Computed values

| Crystal | Symmetry | Theory | Remark | Result |
|---|---|---|---|---|
| SnCoNiCuS4 | I-4, #82 | r²SCAN+rVV10 | - | largest atomic moment 2.15 μB; lead of parallel spins over the best other order -23 meV per magnetic atom |
| CoO3CF | P4/nmm, #129 | r²SCAN+U+rVV10 | - | largest atomic moment 2.83 μB; magnetisation 0.00 T; lead of parallel spins over the best other order -183 meV per magnetic atom |
| Mn2Rh3O8H | Cm, #8 | r²SCAN | the magnetic order is undecided | largest atomic moment 3.01 μB; magnetisation 0.00 T; lead of parallel spins over the best other order -150 meV per magnetic atom |
| TiMnCu2O6 | P21/m, #11 | r²SCAN+U | - | largest atomic moment 2.67 μB; magnetisation 0.00 T; lead of parallel spins over the best other order -16 meV per magnetic atom |